| Crystal | Space group | System | Theory | Result |
|---|---|---|---|---|
| La$_{2}$Pt$_{3}$AuAl$_{4}$ | P$\bar{4}$m2, no. 115 | - | DFT (r2SCAN) | lattice constant a 4.421 Å; lattice constant c 10.17 Å |
| manganese gallate | I$\bar{4}$, no. 82 | Al replacing Ga (site 2 of 2), 1 in 10 | DFT (r2SCAN) | lattice constant a 4.728 Å; lattice constant c 8.381 Å; mean distance from the doped site to its 4 nearest neighbours 1.758 Å; change in volume per atom -0.779 % |
| ordered In$_{0.8}$Ga$_{0.2}$As$_{0.2}$Sb$_{0.8}$ | R3m, no. 160 | - | DFT (r2SCAN) | lattice constant a 4.515 Å; lattice constant c 55.38 Å |
| Ta$_{9}$ReSi$_{17}$ | C2, no. 5 | - | DFT (r2SCAN) | lattice constant a 14.10 Å; lattice constant b 8.278 Å; lattice constant c 8.187 Å |
| La2Pd3Ga4Sn | P-4m2 | - | DFT (r2SCAN) | lattice constant a 4.362 Å; lattice constant c 10.74 Å |
| TaW3Mo2N6 | P3m1 | Cr substituting for Mo (site 1 of 2), 25% Cr | DFT (PBEsol) | lattice constant a 2.960 Å; lattice constant c 18.44 Å; mean distance from the doped site to its 4 nearest neighbours 1.841 Å; change in volume per atom -0.700 % |
| V$_{2}$Se$_{3}$ | Cm, no. 8 | Ti replacing vanadium (site 2 of 3), 1 in 12 | DFT (r2SCAN) | lattice constant a 6.336 Å; lattice constant b 10.86 Å; lattice constant c 6.494 Å; mean distance from the doped site to its 9 nearest neighbours 2.846 Å; change in volume per atom 9.555 % |
| ordered Mg$_{0.625}$Zn$_{0.375}$O | R$\bar{3}$m, no. 166 | Cu replacing Mg (site 2 of 3), 6.67% Cu | hybrid DFT (HSE06) | lattice constant a 2.987 Å; lattice constant c 58.65 Å; change in volume per atom 0.082 % |
| Co$_{6}$HfZr$_{2}$Si$_{6}$ | I4/mmm, no. 139 | Bi replacing Si (site 1 of 3), 8.33% Bi | DFT (r2SCAN) | lattice constant a 3.741 Å; lattice constant c 29.40 Å; mean distance from the doped site to its 5 nearest neighbours 2.491 Å; change in volume per atom 3.797 % |
| Zr$_{5}$Mo | P4/mmm, no. 123 | - | DFT (r2SCAN) | lattice constant a 3.348 Å; lattice constant c 11.67 Å; density 7.007 g/cm³; mean distance to the nearest neighbour 3.012 Å; shortest distance between two atoms 2.852 Å |
| vysotskite (PdS) | P42/m | Cr substituting for Pd (site 2 of 3), 1 in 16 | DFT (r2SCAN) | lattice constant a 6.494 Å; lattice constant c 6.628 Å; mean distance from the doped site to its 4 nearest neighbours 2.401 Å; change in volume per atom 0.515 % |
| TiNb$_{2}$Co$_{4}$Ag | C2/m, no. 12 | - | DFT (PBEsol) | lattice constant a 7.329 Å; lattice constant b 4.230 Å; lattice constant c 7.302 Å; density 8.987 g/cm³; mean distance to the nearest neighbour 2.479 Å; mean distance from Ti to its 8 nearest neighbours 2.498 Å |
| Cs$_{2}$RbAlCl$_{6}$ | Fm$\bar{3}$m, no. 225 | Sr replacing Rb, 1 in 4 | DFT (r2SCAN) | lattice constant a 10.83 Å; mean distance from the doped site to its 6 nearest neighbours 2.912 Å; change in volume per atom -0.392 % |
| AlCu2Te4Zn | #121 | tellurium-site chlorine, 1/16 substitution | DFT (r2SCAN) | lattice constant a 5.961 Å; lattice constant c 12.29 Å; mean distance from the doped site to its 4 nearest neighbours 2.936 Å; change in volume per atom 0.830 % |
| Hf5Ni | P2/m | - | DFT (r2SCAN) | lattice constant a 4.908 Å; lattice constant b 3.211 Å; lattice constant c 8.032 Å; density 13.10 g/cm³; mean distance to the nearest neighbour 2.809 Å; mean distance from Ni to its 8 nearest neighbours 2.773 Å |
| powellite (calcium molybdate) | - | W replacing Mo, 1 in 8 | DFT (r2SCAN) | lattice constant a 5.229 Å; lattice constant c 11.38 Å; mean distance from the doped site to its 4 nearest neighbours 1.788 Å; change in volume per atom 0.048 % |
| BaPd$_{2}$P$_{2}$ | Cmme, no. 67 | Ni replacing Pd (4-fold site), 1 in 12 | DFT (PBEsol) | lattice constant a 6.135 Å; lattice constant b 6.129 Å; lattice constant c 9.824 Å; mean distance from the doped site to its 4 nearest neighbours 2.361 Å; change in volume per atom -0.866 % |
| Sc6GeS5 | C2/m | P substituting for S (site 3 of 3), 1 in 20 | DFT (r2SCAN) | lattice constant a 6.463 Å; lattice constant b 11.18 Å; lattice constant c 6.455 Å; mean distance from the doped site to its 6 nearest neighbours 2.598 Å; change in volume per atom 0.294 % |
| FePd$_{3}$Cu | C2/m, no. 12 | - | DFT (PBEsol) | lattice constant a 11.06 Å; lattice constant b 2.732 Å; lattice constant c 8.996 Å; density 10.87 g/cm³; mean distance to the nearest neighbour 2.577 Å; β of the conventional cell 99.29 ° |
| Sn$_{2}$HgSe$_{3}$ | C2/c, no. 15 | As replacing Se (4-fold site), 1 in 12 | DFT (PBEsol) | lattice constant a 5.969 Å; lattice constant b 13.87 Å; lattice constant c 17.38 Å; mean distance from the doped site to its 4 nearest neighbours 2.655 Å; change in volume per atom 0.058 % |
| BaCa$_{6}$ | R$\bar{3}$, no. 148 | - | DFT (PBEsol) | lattice constant a 16.45 Å; lattice constant c 3.796 Å; density 2.115 g/cm³; mean distance to the nearest neighbour 3.750 Å; shortest distance between two atoms 3.742 Å |
| magnesium tantalate | P4$_{2}$/mnm, no. 136 | Ge replacing O (site 1 of 2), 1 in 24 | hybrid DFT (HSE06) | lattice constant a 4.776 Å; lattice constant c 9.362 Å; mean distance from the doped site to its 3 nearest neighbours 2.587 Å; change in volume per atom 4.211 % |
| Ag$_{2}$SnTiS$_{4}$ | Pmn2$_{1}$, no. 31 | Li replacing Sn, 1 in 4 | DFT (r2SCAN) | lattice constant a 8.519 Å; lattice constant b 6.791 Å; lattice constant c 6.523 Å; mean distance from the doped site to its 4 nearest neighbours 2.460 Å; change in volume per atom -1.442 % |
| monoclinic indium niobate | - | Lu replacing Nb, 12.5% Lu | hybrid DFT (HSE06) | lattice constant a 4.852 Å; lattice constant b 5.835 Å; lattice constant c 5.201 Å; mean distance from the doped site to its 6 nearest neighbours 2.177 Å; change in volume per atom 2.171 % |